Formula  Space group  Theory  Result
Ni4InSb12  Im-3  r²SCAN  Ni 3d orbital occupancy per atom 8.9; Ni 3d-band center vs. EF (occupied states) -2.52 eV; In 5s orbital occupancy per atom 1.7; In 5s-band center vs. EF (occupied states) -4.41 eV; In 5p orbital occupancy per atom 1.4; Sb 5s orbital occupancy per atom 1.8
NiAu₃Sn₆  P2₁/c  r²SCAN  Sn 5p orbital occupancy per atom 2.6; Sn 5p-band center vs. EF (occupied states) -3.48 eV
KRuF6  R-3m  r²SCAN  K 3p orbital occupancy per atom 6.0; centre of gravity of the occupied K 3p states with respect to the top of the valence band -10.04 eV; Ru 4d orbital occupancy per atom 5.2; centre of gravity of the occupied Ru 4d states with respect to the top of the valence band -4.11 eV; F 2p orbital occupancy per atom 5.5; centre of gravity of the occupied F 2p states with respect to the top of the valence band -2.81 eV
C14H12CoN2O10  P-1  r²SCAN+rVV10  N 2p orbital occupancy per atom 3.3; centre of gravity of the occupied N 2p states with respect to the top of the valence band -5.45 eV; H 1s orbital occupancy per atom 0.5; centre of gravity of the occupied H 1s states with respect to the top of the valence band -7.70 eV; Co 3d orbital occupancy per atom 7.2; centre of gravity of the occupied Co 3d states with respect to the top of the valence band -1.84 eV
K₃ThU₂O₉  P3m1  r²SCAN+U  U 6d orbital occupancy per atom 1.7; centre of gravity of the occupied U 6d states with respect to the top of the valence band -3.92 eV; U 5f orbital occupancy per atom 2.5; centre of gravity of the occupied U 5f states with respect to the top of the valence band -2.25 eV; O 2p orbital occupancy per atom 4.7; centre of gravity of the occupied O 2p states with respect to the top of the valence band -2.82 eV
C₁₀H₁₄CuN₂O₇S₂  P1̄  r²SCAN+rVV10  N 2p orbital occupancy per atom 3.6; centre of gravity of the occupied N 2p states with respect to the top of the valence band -5.30 eV; H 1s orbital occupancy per atom 0.5; centre of gravity of the occupied H 1s states with respect to the top of the valence band -6.26 eV; Cu 3d orbital occupancy per atom 9.3; centre of gravity of the occupied Cu 3d states with respect to the top of the valence band -2.05 eV
PtAuGe₃  C2/m  r²SCAN  Pt 5d orbital occupancy per atom 8.9; Pt 5d-band center vs. EF (occupied states) -4.15 eV; Au 5d orbital occupancy per atom 9.5; Au 5d-band center vs. EF (occupied states) -5.19 eV; Ge 4s orbital occupancy per atom 1.6; Ge 4s-band center vs. EF (occupied states) -8.46 eV
La₂Pd₄Zn₃Sn  P4̄m2  r²SCAN  La 5d orbital occupancy per atom 2.1; La 5d-band center vs. EF (occupied states) -2.39 eV; La 4f orbital occupancy per atom 0.2; La 4f-band center vs. EF (occupied states) -1.83 eV; Pd 4d orbital occupancy per atom 9.4; Pd 4d-band center vs. EF (occupied states) -3.21 eV
Ca₂Pd₃AuAl₄  P4̄m2  r²SCAN  Pd 4d orbital occupancy per atom 9.4; Pd 4d-band center vs. EF (occupied states) -3.72 eV; Au 5d orbital occupancy per atom 9.6; Au 5d-band center vs. EF (occupied states) -5.64 eV; Al 3p orbital occupancy per atom 2.3; Al 3p-band center vs. EF (occupied states) -2.95 eV
Cs₂Ti₂O₅  C2/m  r²SCAN  Cs 5p orbital occupancy per atom 5.9; centre of gravity of the occupied Cs 5p states with respect to the top of the valence band -6.62 eV; Ti 3d orbital occupancy per atom 2.1; centre of gravity of the occupied Ti 3d states with respect to the top of the valence band -2.17 eV; O 2p orbital occupancy per atom 5.0; centre of gravity of the occupied O 2p states with respect to the top of the valence band -1.48 eV
Ca₂Pd₂In₃  C2/m  r²SCAN  Pd 4d orbital occupancy per atom 9.4; Pd 4d-band center vs. EF (occupied states) -3.22 eV; In 5s orbital occupancy per atom 1.2; In 5s-band center vs. EF (occupied states) -5.77 eV; In 5p orbital occupancy per atom 2.4; In 5p-band center vs. EF (occupied states) -2.65 eV
Sc₈CN₃S₄  R3̄m  r²SCAN  S 3p orbital occupancy per atom 4.8; S 3p-band center vs. EF (occupied states) -4.98 eV